Computed values

According to optB88-vdW, trigonal CaAl2Ga2 (space group P-3m1, No. 164) (in the CaAl2Si2 lattice) has a density of states N(E) averaged over approximately EF ± 0.2 eV of 0.565 states/eV per atom.

According to r2SCAN, hexagonal close-packed metallic silver (initial structure: hcp) has a density of states N(E) averaged over approximately EF ± 0.2 eV of 0.275 states/eV per atom, an orientationally averaged unscreened plasma frequency of 9.226 eV, an intraband plasma frequency ωp (E ∥ ab) of 9.214 eV, a Drude ħω_p (c-axis component) of 9.251 eV, a ρ × λ (directional average) of 8.448 10⁻¹⁶ Ω m² and a resistivity–mean free path product in the basal plane of 8.289 10⁻¹⁶ Ω m². As measured, Ag (Fm-3m) has a plasma energy of 9.2 eV (optical constants), a plasma energy of 9 eV and a plasma energy of 9.1 eV (Drude, interband term separate).

At the LAK level, YAuPb (space group F-43m) shows a density of states N(E) averaged over approximately EF ± 0.2 eV of 0.025 states/eV per atom.

At the BLYP level, orthorhombic vanadium monoboride (space group Cmcm, No. 63) (in the TaB lattice) shows a density of states N(E) averaged over approximately EF ± 0.2 eV of 0.483 states/eV per atom and a ⟨vF⟩ of 2.722 10⁵ m/s.

According to PBEsol, B2 ScAl has a density of states N(E) averaged over approximately EF ± 0.2 eV of 0.397 states/eV per atom, a ⟨vF⟩ of 4.575 10⁵ m/s, an orientationally averaged unscreened plasma frequency of 3.495 eV and a ρ × λ (directional average) of 19.95 10⁻¹⁶ Ω m².

According to PW91, hcp yttrium (pressure: 1 GPa) has a density of states N(E) averaged over approximately EF ± 0.2 eV of 1.932 states/eV per atom and a ⟨vF⟩ of 2.585 10⁵ m/s.

At the PBEsol level, tetragonal CdSnS2 (space group P-4m2, No. 115) (in the CdZnS2 lattice) (remark: doubtful) shows a density of states N(E) averaged over approximately EF ± 0.2 eV of 0.302 states/eV per atom.

According to PW91, trigonal Hf2CP (space group P-3m1, No. 164) has a density of states N(E) averaged over approximately EF ± 0.2 eV of 0.517 states/eV per atom and a ⟨vF⟩ of 3.388 10⁵ m/s.